r2SCAN+rVV10 predicts that Cl8CsNpTl2 in P-1 has a Fermi-level DOS including spin-orbit effects of 0.51 per eV per atom.
r²SCAN gives Ta5AlB2 in I4/mcm a Fermi-level DOS including spin-orbit effects of 0.42 per eV per atom and a cohesive energy per atom with spin-orbit coupling (SOC) of 7.23 eV per atom.
r²SCAN predicts that LaPtZn in P-6m2 has a Fermi-level DOS including spin-orbit effects of 0.64 per eV per atom and a cohesive energy per atom with spin-orbit coupling (SOC) of 4.41 eV per atom.
r²SCAN predicts that Pd2SbSc in Pmmn has a Fermi-level DOS including spin-orbit effects of 0.12 per eV per atom.
r²SCAN gives CHfSeTi in P-3m1 a Fermi-level DOS including spin-orbit effects of 0.17 per eV per atom.
r²SCAN predicts that InIrZn in Imma has a Fermi-level DOS including spin-orbit effects of 0.30 per eV per atom.
r²SCAN predicts that PdRh4Sn3Sr2 in P-4m2 has a Fermi-level DOS including spin-orbit effects of 0.40 per eV per atom.
r²SCAN predicts that BIr2 in P63/mmc has a Fermi-level DOS including spin-orbit effects of 0.62 per eV per atom and a cohesive energy per atom with spin-orbit coupling (SOC) of 6.47 eV per atom.
r2SCAN+rVV10 predicts that In4SnTe3 in I4/mcm has a Fermi-level DOS including spin-orbit effects of 0.07 per eV per atom.
r²SCAN predicts that Hf2NiSn in P21/m has a Fermi-level DOS including spin-orbit effects of 0.61 per eV per atom.
r²SCAN predicts that Mg2Rh3Sb in P-3m1 has a Fermi-level DOS including spin-orbit effects of 0.35 per eV per atom.
r²SCAN predicts that Ca3Pt2Zn3 in Pnma has a Fermi-level DOS including spin-orbit effects of 0.39 per eV per atom and a cohesive energy per atom with spin-orbit coupling (SOC) of 3.32 eV per atom.
r²SCAN predicts that Zr2Au in I4/mmm has a Fermi-level DOS including spin-orbit effects of 0.43 per eV per atom.
r²SCAN gives CoSnZn in Cmcm a Fermi-level DOS including spin-orbit effects of 0.22 per eV per atom.
r²SCAN gives Pd3SnTi2 in P-3m1 a Fermi-level DOS including spin-orbit effects of 0.81 per eV per atom.
r²SCAN predicts that Al2AuBaSn in I4mm has a Fermi-level DOS including spin-orbit effects of 0.30 per eV per atom.
r2SCAN+rVV10 gives AmNaSe2 in R-3m a Fermi-level DOS including spin-orbit effects of 0.63 per eV per atom.
r²SCAN predicts that AlIr2Sc2 in Immm has a Fermi-level DOS including spin-orbit effects of 0.39 per eV per atom and a cohesive energy per atom with spin-orbit coupling (SOC) of 5.90 eV per atom.
r²SCAN predicts that Al3Au2Sr in C2/m has a Fermi-level DOS including spin-orbit effects of 0.44 per eV per atom.
r²SCAN gives CSb2Sc6 in Fm-3m a Fermi-level DOS including spin-orbit effects of 0.54 per eV per atom.
r²SCAN gives Pd5Sn3 in Cmmm a Fermi-level DOS including spin-orbit effects of 0.36 per eV per atom.
r²SCAN predicts that Au6CaSn4Sr3 in R-3m has a Fermi-level DOS including spin-orbit effects of 0.36 per eV per atom.
r²SCAN gives Hf2PdSb3 in P-4m2 a Fermi-level DOS including spin-orbit effects of 0.42 per eV per atom.
r²SCAN gives AuMg2Rh in P4/mmm a Fermi-level DOS including spin-orbit effects of 0.27 per eV per atom.